amorphous SiO2 with a methylated surface, used as a model of SiOCH, having 2.8 Si-CH3 and 1.4 OH per square nanometer, reaction O-H* + Ru(EtCp)2 → O-Ru(EtCp)* + EtCpH (Ru(EtCp)2 = bis(ethylcyclopentadienyl)ruthenium) at a full inhibitor layer of 1,3-diisopropylimidazol-2-ylidene (bound by IiPr + H* → C9H17N2*; 0.7 per nm²), 1.45 nm² cell by r2SCAN+rVV10 (remark: not checked against measurements; one patch of a glass that a learned potential made; the slab may have a lower form) → transition-state energy referenced to the reactants at infinite separation 2.07 eV, surface reaction barrier starting from the adsorbed state 2.92 eV, transition-state energy difference between the inhibited and uninhibited surfaces (inhibited − uninhibited, each at its best site) 0.89 eV, energy change of reaction from isolated reactants to adsorbed products 1.32 eV, overall reaction energy, separated reactants to separated products 2.73 eV